Simulation summary

We ran PBEsol on r2SCAN+rVV10 geometries on an unsupported 8-cation-layer (101) slab cleaved from ferroelectric o-Hf0.5Zr0.5O2 (Pca21) (polarization along the c axis, alternating Hf/Zr layers, bare surfaces) (remark: not checked against measurements) and found that its parent-crystal ΔE vs. bulk monoclinic (P21/c) is 55.2 meV per cation and its vacuum level on the side the polarization points toward minus that on the opposite side is -1.96 eV.
When a single Rh adatom on Mo(110) (unreacted with the surface) is calculated with r2SCAN+rVV10 (remark: this method missed its lab check), the energy gain on adsorption of an isolated atom, E(slab) + E(free atom) − E(adatom/slab) is 5.99 eV.
We ran r2SCAN on an O atom (bonded to 3 Ga and 1 Zn; to 2 Ga and 1 Zn without the defect; 3.12 Å from the defect) at interstitial H (charge -1; as a hydroxyl; nearest metals Ga at 2.3 Å, Ga at 2.8 Å, In at 2.9 Å, Zn at 2.9 Å and In at 3.3 Å) in a-In–Ga–Zn–O with cation ratio In:Ga:Zn = 2:2:1 (remark: not checked against measurements; a learned potential made the glass; metals trap two of the electrons, and in HSE06 such forms are almost never as stable as charge +1; includes a lasting rearrangement of the glass; without the cell's charged background, about 0.2 eV higher per unit of positive charge; with the core hole its sign may differ) and found that its initial-state O 1s core-level shift (CLS) from the mean O binding energy in the defect-free film is 0.64 eV and its O 1s binding energy shift in the initial-state approximation, relative to the same atom without the defect is 0.55 eV.
We ran ωB97M-V/SMD//B3LYP-D4 on water-induced Si–Si bond scission in the Si(OH)3-SiH3 cluster model of silicon in aqueous solution (pure water, 6 explicit water molecules added, via the associative pathway) (remark: this method missed its lab check; the change with temperature is unreliable) and found that its Gibbs free energy barrier at 80 °C (largest rise from the reactants or any preceding minimum) is 101.0 kJ mol⁻¹, its log10(k_Eyring/s⁻¹) per bond at 80 °C in pure water is -2.1, its Gibbs free energy barrier at 160 °C (largest rise from the reactants or any preceding minimum) is 116.0 kJ mol⁻¹ and its log10(k_Eyring/s⁻¹) per bond at 160 °C in pure water is -1.0.
We ran r2SCAN on an O atom (bonded to 1 In, 1 Ga and 1 Zn; 3.39 Å from the defect) at interstitial H (charge +1; as a hydroxyl; nearest metals Zn at 2.3 Å, In at 2.7 Å, In at 2.7 Å, In at 2.8 Å and Zn at 3.0 Å) in InGaZnO4 quenched into the amorphous state at 3 K ps⁻¹ (remark: such values missed their lab check; a learned potential made the glass; the sign means little, as η is near 1) and found that its ¹⁷O quadrupole coupling C_Q (eQV_zz/h) is -2.72 MHz and its quadrupolar asymmetry is 0.98.
We ran HSE06 on interstitial Zn in HfSiO4 (I41/amd) (remark: this charge state isn't settled) and found that its shortest Zn–O bond length, q = +2 is 1.90 Å, its shortest Zn–O bond length, q = 0 is 1.82 Å, its shortest Zn–O bond length, q = -2 is 1.88 Å and its shortest Zn–O bond length, q = -4 is 1.87 Å.
We ran HSE06 on r2SCAN geometries on O on N's site at the intrinsic stacking fault on (111) in GaN (F-43m) (charge +1) (remark: not checked against measurements) and found that its dopant segregation energy at the site closest to the fault plane, taken from the side of the polar fault with the lower dopant energy, negative values meaning segregation is favored is 0.105 eV and its dopant segregation energy at the most favorable site near the fault, taken from the side of the polar fault with the lower dopant energy, negative values meaning segregation is favored is -0.009 eV.
We ran r2SCAN with half a core hole on an O atom (neighbours Ga at 1.81 Å (which has 4 O), Zn at 2.05 Å (4 O), In at 2.14 Å (6 O)) in a-In–Ga–Zn–O with cation ratio In:Ga:Zn = 4:2:3 (non-defective cell, melt-quench realization 4, spectrum broadened by 1 eV, photon energies calibrated using the experimental ZnO peak) (remark: such values missed their lab check; a learned potential made the glass) and found that its O K-edge absorption threshold (taken at a cross-section of 0.25 Mb) is 531.87 eV, its intensity-weighted mean energy of the O K-edge absorption (528–548 eV) is 538.62 eV, its X-ray absorption peak energy Ep (O K edge, 1st of 3 peaks) is 534.4 eV, its energy of the 2nd of 3 maxima in the oxygen K-edge X-ray absorption spectrum is 537.9 eV and its hν at O K-edge XAS peak 3 of 3 is 543.0 eV.